formula & space group & method & computed band gap Eg [eV] \\
\hline
Cu9Ge & No. 148 & DFT (r2SCAN) & 0.00 \\